mBEEF predicts that a neutral vacancy on the F sublattice in Tl2PdCuF6 (I4/mmm, #139) (30-atom supercell) has a density of states N(E) averaged over approximately E_F ± 0.4 eV of 0.273 states/eV per atom.
PBEsol predicts that Pt5Ni2Si (Pbam, #55) has a density of states N(E) averaged over approximately E_F ± 0.4 eV of 1.097 states/eV per atom, a spin polarization near E_F of -16.90 % and a largest single-site spin moment (m_max) of 0.412 μB.
HSE06 predicts that Ir2Cu3Al5 (C2/m) has a density of states N(E) averaged over approximately E_F ± 0.4 eV of 0.270 states/eV per atom.
PBEsol gives YIn3 (C2/m, #12) a density of states N(E) averaged over approximately E_F ± 0.4 eV of 0.419 states/eV per atom.
N12 gives an Al atom occupying a Zn lattice site in CaZnF5 (C2/c, #15) (1 out of 4) a density of states N(E) averaged over approximately E_F ± 0.4 eV of 0.910 states/eV per atom.
BEEF-vdW gives an Au atom occupying a Co lattice site in La5CoSn (P4/mmm, #123) (1 out of 4) a density of states N(E) averaged over approximately E_F ± 0.4 eV of 1.293 states/eV per atom.
LDA predicts that LaFePtB2 (F222) (remark: doubtful: the average over energy may be far from the value at the Fermi level itself, and can even change the other way) has a density of states N(E) averaged over approximately E_F ± 0.4 eV of 0.471 states/eV per atom.
r2SCAN predicts that a neutral vacancy on the Cu sublattice (site 2 of 2) in Cu3SiTe4 (I-42m, #121) (32-atom supercell) has a density of states N(E) averaged over approximately E_F ± 0.4 eV of 0.508 states/eV per atom.
r2SCAN predicts that delta-Pd2Al3 (P-3m1, #164) has a density of states N(E) averaged over approximately E_F ± 0.4 eV of 0.218 states/eV per atom.
PBEsol predicts that alpha-Ti3C2Si has a density of states N(E) averaged over approximately E_F ± 0.4 eV of 0.298 states/eV per atom.
HSE06 gives a neutral Mo-on-Al antisite (site 4 of 4) in NbMoAg2Al4 (Pmm2) (32-atom cell) a density of states N(E) averaged over approximately E_F ± 0.4 eV of 0.486 states/eV per atom.
HSE06 gives a neutral Ru vacancy in Zr3RuFe2 (P4/mmm) (24-atom cell) a density of states N(E) averaged over approximately E_F ± 0.4 eV of 0.505 states/eV per atom, a spin polarization near E_F of -3.27 %, a total spin moment per cell of 9.418 μB and a largest single-site spin moment (m_max) of 2.434 μB.
r²SCAN+SOC gives Zn substituting for Ga (4-fold site) in Y2PdGa2 (C2/m) (25% Zn) a density of states N(E) averaged over approximately E_F ± 0.4 eV of 0.662 states/eV per atom.
r2SCAN predicts that Mg5LaAg4 (P4/mmm, #123) has a density of states N(E) averaged over approximately E_F ± 0.4 eV of 0.426 states/eV per atom.
PBEsol gives a Ga atom occupying a Ge lattice site (site 1 of 8) in Y4FeGe8 (Pmm2, #25) (1 out of 16) a density of states N(E) averaged over approximately E_F ± 0.4 eV of 0.561 states/eV per atom, a spin polarization near E_F of -7.31 %, a total spin moment per cell of 1.388 μB and a largest single-site spin moment (m_max) of 0.630 μB.
HSE12s predicts that a neutral vacancy on the In sublattice in Sc2InS4 (I41/amd, #141) (28-atom supercell) has a density of states N(E) averaged over approximately E_F ± 0.4 eV of 0.131 states/eV per atom.
r2SCAN predicts that a Fe atom occupying a Pd lattice site in Pt5Pd (P4/mmm, #123) (1 out of 4) (remark: doubtful) has a density of states N(E) averaged over approximately E_F ± 0.4 eV of 1.331 states/eV per atom and a total spin moment per cell of 7.634 μB.
r2SCAN gives a neutral Pd-on-Ag antisite in PdAgCu4Sn2 (Pm) (32-atom cell) a density of states N(E) averaged over approximately E_F ± 0.4 eV of 0.308 states/eV per atom.
HSE06 predicts that a Ta atom occupying a vanadium lattice site (13-fold site) in V3Pd2 (I4/mmm, #139) (1 out of 15) has a density of states N(E) averaged over approximately E_F ± 0.4 eV of 0.595 states/eV per atom.
SOGGA predicts that TiNb2Co8Al (Fmm2, #42) (remark: doubtful: the average over energy may be far from the value at the Fermi level itself, and can even change the other way) has a density of states N(E) averaged over approximately E_F ± 0.4 eV of 0.925 states/eV per atom.
PBEsol predicts that a neutral vacancy on the Al sublattice (next to 8 Cu and 4 Mn) in MnCu4ZnAl2 (P4/mmm, #123) (32-atom supercell) has a density of states N(E) averaged over approximately E_F ± 0.4 eV of 0.415 states/eV per atom, a spin polarization near E_F of -21.32 %, a total spin moment per cell of 13.28 μB and a largest single-site spin moment (m_max) of 3.270 μB.
r²SCAN+D3(BJ)-ATM predicts that Ta3Pd (Pm-3n, #223) has a density of states N(E) averaged over approximately E_F ± 0.4 eV of 0.954 states/eV per atom.
r²SCAN+SOC gives Cu3Au-type Pt3Sn a density of states N(E) averaged over approximately E_F ± 0.4 eV of 0.324 states/eV per atom.
BEEF-vdW gives Ir substituting for Ru (site 1 of 2) in Ca2Ru2O7 (Imma) (1 in 8) (remark: doubtful) a density of states N(E) averaged over approximately E_F ± 0.4 eV of 0.458 states/eV per atom, a spin polarization near E_F of 2.11 %, a total spin moment per cell of 4.135 μB and a largest single-site spin moment (m_max) of 1.627 μB.